First-principles data

When IrCl(CO)3 adsorbed on Ir(111) precovered with 7.8 O per nm² (1.03 nm² cell) is calculated with rev-vdW-DF2, the shortest bond from adsorbate Ir to surface Ir is 2.68 Å, the shortest bond from adsorbate C to surface Ir is 2.02 Å, the shortest bond from adsorbate Cl to surface Ir is 2.38 Å, the longest Ir-C bond length within the adsorbate is 2.05 Å, the longest C-O bond length within the adsorbate is 1.18 Å and the Ir-Cl bond length within the adsorbate is 2.65 Å.
We ran ωB97M-V/C-PCM//B3LYP-D4 on the aqueous cleavage of the Zn-O bond of Zn(OH)(H2O)2-OZn(OH)(H2O)2 (a cluster model of an oxide of In, Ga, Zn or Sn, such as IGZO or ITO) by oxalic acid (3 extra explicit H2O, [etchant] = 1 M, incoming ligand coordinates to the metal first) (remark: this method missed its lab check; the metal has fewer neighbors than in many solids, so may react far more easily than its film; the metal may hold too few waters; ωB97M-V's barriers on metals are below measured ones; forms with a further bridge, which can be much lower, were left out) and found that its Gibbs energy barrier at 25 °C (largest rise from the reactants or any minimum reached first) is 41.8 kJ/mol and its log10 of the Eyring rate per bond in s⁻¹ (25 °C, 1 mol/L of etchant) is 5.5.